DFT results

Compound & Symmetry & Theory & Remark & me* [mₑ] \\
\hline
Rb2AuBr & R-3m & TPSS & - & 0.44 \\
MgPb3O4 & P-43m & DFT (r2SCAN) & - & 0.76 \\
BiInS₃ & Cmc2₁ & TASK & - & 0.49 \\
ordered Mg₀.₆Zn₀.₄Se & C2/m & MS0 & - & 0.28 \\
IrP₂RhS₂ & P2₁ & DFT-PBEsol & - & 0.78 \\
ordered Rb₀.₅K₀.₅Cl & Fm3̄m & DFT (r2SCAN) & - & 0.39 \\
ordered SrSi₁.₅Ge₀.₅O₅ & P1̄ & PBEsol+D3 & - & 0.50 \\
ordered CsLiMg₀.₅Zn₀.₅S₂ & C222 & TASK & - & 0.45 \\
CdMgSSe₂Sn & Cm & DFT (r2SCAN) & doubtful & 0.26 \\
Cd₃PbS₃Te & P3m1 & DFT-PBEsol & - & 0.21 \\
RbRhS₂ & R3̄m & DFT (r2SCAN) & doubtful: two programs disagree under PBEsol & 0.40 \\
ordered LiBa₀.₅Ca₀.₅As & P3̄m1 & DFT (LDA) & - & 0.43 \\
CsKPdICl3 & Pm & DFT (r2SCAN) & doubtful & 0.99 \\
AlPS4 & I-4 & DFT (LDA) & - & 0.88 \\
ordered Ga₀.₈Al₀.₂As & R3m & DFT-PBEsol & - & 0.04 \\
Rb₂S₃ScSeY & Pm & DFT-PBEsol & doubtful & 0.60 \\